r2SCAN predicts that Y2Hf2O5Se2 in I4/mmm has an electron density of states mass of 1.5 m_e, an effective density of conduction states at 300 K of 4.5e+19 per cm³, a distance to the next conduction band of 0.01 eV, a hole mass of 0.73 m_e, a hole density of states mass of 2.2 m_e and an effective density of valence states at 300 K of 8.4e+19 per cm³.